First-principles data

| compound | case | theory | remark | result |
|---|---|---|---|---|
| non-crystalline In-Ga oxide of metal composition In:Ga = 2:1 | metal with a share of the trapped electrons at an O vacancy (charge 0) | LAK on r²SCAN geometries | such values missed their lab check, which had only other elements; a learned potential made the glass; some sites may ionize in a larger cell; some sites aren't minima in HSE06; some sites include a lasting rearrangement of the glass | mean abs(C_Q) of ¹¹⁵In over 40 sites where the atom is In 218 MHz; smallest absolute ¹¹⁵In quadrupole coupling constant C_Q among 40 sites where the atom is In 31 MHz; maximum magnitude of the ¹¹⁵In quadrupolar coupling constant C_Q over 40 In sites 401 MHz; standard deviation (1σ) of the magnitude of the ¹¹⁵In quadrupolar coupling constant C_Q over 40 In sites 91 MHz; 5-site mean of the magnitude of C_Q = eQV_zz/h for In-115 bound to 3 O 288 MHz; 16-site mean of the magnitude of C_Q = eQV_zz/h for In-115 bound to 4 O 234 MHz |
| amorphous InGaZnO<sub>4</sub> quenched at 270 K/ps | metal atom (of those within 4 Å) whose 1s level changes most at interstitial H (charge +1) | LAK on r²SCAN geometries | such values missed their lab check, which had only other elements; a learned potential made the glass; most sites include a lasting rearrangement of the glass | mean abs(C_Q) of ¹¹⁵In over 9 sites where the atom is In 218 MHz; smallest absolute ¹¹⁵In quadrupole coupling constant C_Q among 9 sites where the atom is In 87 MHz; maximum magnitude of the ¹¹⁵In quadrupolar coupling constant C_Q over 9 In sites 313 MHz; standard deviation (1σ) of the magnitude of the ¹¹⁵In quadrupolar coupling constant C_Q over 9 In sites 78 MHz; 4-site mean of the magnitude of C_Q = eQV_zz/h for In-115 bound to 5 O 190 MHz |
| non-crystalline In-Zn oxide of metal composition In:Zn = 1:1 | metal with a share of the trapped electrons at an O vacancy (charge 0) | HSE06 on r²SCAN geometries | such values missed their lab check, which had only other elements; a learned potential made the glass; some sites may ionize in a larger cell; some sites aren't minima in HSE06; some sites include a lasting rearrangement of the glass | 6-site mean of the magnitude of C_Q = eQV_zz/h for In-115 bound to 5 O 189 MHz |